According to HSE06 on r2SCAN geometries, a Ga atom (bonded to 5 O at 1.87 to 2.13 Å) in In-Ga-Zn oxide (amorphous, 1:4:1 metal atomic ratio) (defect-free, quenched sample 5) (remark: such values missed their lab check; a learned potential made the glass) has a ⁷¹Ga quadrupolar coupling constant C_Q of -13.7 MHz. According to LAK on r2SCAN geometries, a Ga atom (bonded to 4 O; 3.39 Å from the defect) at an O vacancy holding two H (charge +2; as one H on metal and a hydroxyl; the missing O was bonded to 2 Ga and 1 Zn; nearest metals Ga at 1.8 Å, Ga at 1.9 Å, Zn at 3.2 Å, Ga at 3.4 Å and Ga at 3.5 Å) in amorphous ternary oxide containing gallium and zinc in a mole ratio of 2 to 1 (remark: such values missed their lab check; a learned potential made the glass) has a ⁷¹Ga quadrupolar coupling constant C_Q of 29.3 MHz. According to LAK on r2SCAN geometries, a Ga atom (bonded to 4 O and 1 H; to 4 O without the defect; 1.74 Å from the defect) at an O vacancy with one H 3.9 Å away (charge -1; as H on metal; the missing O was bonded to 2 Ga and 1 Zn; the metals nearest to the vacant site are Ga at 1.3 Å, Ga at 2.1 Å, In at 2.1 Å, Ga at 3.3 Å and Ga at 3.4 Å) in In-Ga-Zn oxide (amorphous, 1:2:1 metal atomic ratio) (remark: such values missed their lab check; a learned potential made the glass; metals trap two of the electrons, and in HSE06 such forms are almost never as stable as charge +1) has a ⁷¹Ga quadrupolar coupling constant C_Q of -10.9 MHz. According to r2SCAN, a Ga atom (bonded to 4 O; 3.37 Å from the defect) at interstitial H (charge -1; as H on metal; nearest metals Ga at 1.6 Å, Zn at 2.2 Å, Zn at 2.8 Å, Ga at 2.9 Å and Ga at 3.0 Å) in amorphous ternary oxide containing gallium and zinc in a mole ratio of 5 to 1 (remark: such values missed their lab check; a learned potential made the glass; usually not the lowest form at this charge; the sign means little, as η is near 1) has a ⁷¹Ga quadrupolar coupling constant C_Q of 10.8 MHz and an asymmetry parameter η of the electric field gradient tensor of 0.90. According to r2SCAN, a Ga atom (bonded to 4 O; 3.30 Å from the defect) at an O vacancy (charge +2; the missing O was bonded to 3 Ga; nearest metals Ga at 1.9 Å, Ga at 2.1 Å, Ga at 2.4 Å, Ga at 3.3 Å and Ga at 3.3 Å) in In-Ga-Zn oxide (amorphous, 1:3:2 metal atomic ratio) (remark: such values missed their lab check; a learned potential made the glass; includes a lasting rearrangement of the glass; the sign means little, as η is near 1) has a ⁷¹Ga quadrupolar coupling constant C_Q of -21.6 MHz and an asymmetry parameter η of the electric field gradient tensor of 0.91. According to HSE06 on r2SCAN geometries, a Ga atom (bonded to 5 O at 1.81 to 2.07 Å) in amorphous Ga-Zn oxide (Ga:Zn = 1:1) (defect-free, quenched sample 4) (remark: such values missed their lab check; a learned potential made the glass) has a ⁷¹Ga quadrupolar coupling constant C_Q of -18.0 MHz. According to LAK on r2SCAN geometries, a Ga atom (bonded to 4 O; 3.61 Å from the defect) at an O vacancy (charge +2; the missing O was bonded to 1 In, 1 Ga and 1 Zn; nearest metals In at 2.2 Å, Ga at 2.3 Å, Zn at 2.4 Å, Zn at 3.2 Å and Zn at 3.3 Å) in In-Ga-Zn oxide (amorphous, 1:1:2 metal atomic ratio) (remark: such values missed their lab check; a learned potential made the glass) has a ⁷¹Ga quadrupolar coupling constant C_Q of -22.0 MHz. According to HSE06 on r2SCAN geometries, a Ga atom (bonded to 4 O at 1.78 to 1.97 Å) in amorphous ternary oxide containing indium and gallium in a mole ratio of 1 to 2 (defect-free, quenched sample 8) (remark: such values missed their lab check; a learned potential made the glass) has a ⁷¹Ga quadrupolar coupling constant C_Q of -30.3 MHz. At the HSE06 on r2SCAN geometries level, a Ga atom (bonded to 4 O at 1.86 to 1.89 Å) in amorphous In-Ga oxide (In:Ga = 2:1) (defect-free, quenched sample 7) (remark: such values missed their lab check; a learned potential made the glass) shows a ⁷¹Ga quadrupolar coupling constant C_Q of -16.2 MHz. According to r2SCAN, a Ga atom (with a share of the trapped electrons; neighbours O at 1.87, 1.92 and 1.96 Å; nearest metal In at 3.07 Å; 1.59 Å from the defect) at an O vacancy (charge 0; the missing O was bonded to 2 In and 2 Ga; nearest metals Ga at 1.6 Å, In at 2.0 Å, In at 2.2 Å, Ga at 2.2 Å and Zn at 3.5 Å) in In-Ga-Zn oxide (amorphous, 2:3:1 metal atomic ratio) (remark: such values missed their lab check; a learned potential made the glass) has a ⁷¹Ga quadrupolar coupling constant C_Q of 7.6 MHz and an asymmetry parameter η of the electric field gradient tensor of 0.66. According to r2SCAN, a Ga atom (bonded to 4 O; 2.44 Å from the defect) at an O vacancy with one H 2.1 Å away (charge +1; as H on metal; the missing O was bonded to 3 Ga; the metals nearest to the vacant site are Ga at 1.9 Å, Ga at 2.2 Å, Ga at 2.4 Å, Zn at 2.6 Å and Zn at 2.7 Å) in amorphous Ga-Zn oxide (Ga:Zn = 1:2) (remark: such values missed their lab check; a learned potential made the glass; the sign means little, as η is near 1) has a ⁷¹Ga quadrupolar coupling constant C_Q of 27.1 MHz and an asymmetry parameter η of the electric field gradient tensor of 0.95. According to LAK on r2SCAN geometries, a Ga atom (bonded to 4 O; 3.57 Å from the defect) at an O vacancy holding two H (charge +2; as one H on metal and a hydroxyl; the missing O was bonded to 2 In and 2 Ga; nearest metals Ga at 1.7 Å, In at 2.3 Å, In at 2.4 Å, Ga at 2.6 Å and In at 3.5 Å) in In-Ga-Zn oxide (amorphous, 3:2:1 metal atomic ratio) (remark: such values missed their lab check; a learned potential made the glass) has a ⁷¹Ga quadrupolar coupling constant C_Q of 17.4 MHz. At the HSE06 on r2SCAN geometries level, a Ga atom (bonded to 6 O at 1.84 to 2.18 Å) in am-Ga₂O₃ (defect-free, quenched sample 7) (remark: such values missed their lab check; a learned potential made the glass) shows a ⁷¹Ga quadrupolar coupling constant C_Q of -23.3 MHz. At the r2SCAN level, a Ga atom (with a share of the trapped electrons; neighbours O at 1.90, 1.91 and 1.92 Å; nearest metal In at 2.63 Å; 1.53 Å from the defect) at an O vacancy with one H 2.8 Å away (charge -1; as H on metal; the missing O was bonded to 1 In, 1 Ga and 2 Zn; the metals nearest to the vacant site are Ga at 1.5 Å, In at 1.8 Å, Zn at 2.7 Å, Zn at 2.9 Å and Zn at 3.0 Å) in amorphous In-Ga-Zn oxide (In:Ga:Zn = 3:1:2) (remark: such values missed their lab check; a learned potential made the glass; it may ionize in a larger cell; metals trap two of the electrons, and in HSE06 such forms are almost never as stable as charge +1) shows a ⁷¹Ga quadrupolar coupling constant C_Q of -22.2 MHz and an asymmetry parameter η of the electric field gradient tensor of 0.59. At the HSE06 on r2SCAN geometries level, a Ga atom (neighbours O at 1.85, 1.86, 1.86, 2.04 and 2.15 Å; nearest metal Ga at 2.94 Å; 2.53 Å from the defect) at interstitial H (charge +1; as a hydroxyl; nearest metals Ga at 2.5 Å, In at 2.6 Å, In at 2.9 Å, Ga at 3.1 Å and Ga at 3.2 Å) in amorphous In-Ga oxide (In:Ga = 1:1) (remark: such values missed their lab check; a learned potential made the glass) shows a ⁷¹Ga quadrupolar coupling constant C_Q of 24.3 MHz and an asymmetry parameter η of the electric field gradient tensor of 0.74. According to HSE06 on r2SCAN geometries, a Ga atom (bonded to 4 O; 2.07 Å from the defect) at an O vacancy (charge +2; the missing O was bonded to 2 Ga and 2 Zn; nearest metals Ga at 2.1 Å, Zn at 2.2 Å, Zn at 2.4 Å, Ga at 2.4 Å and Zn at 3.2 Å) in In-Ga-Zn oxide (amorphous, 2:1:3 metal atomic ratio) (remark: such values missed their lab check; a learned potential made the glass) has a ⁷¹Ga quadrupolar coupling constant C_Q of 33.2 MHz.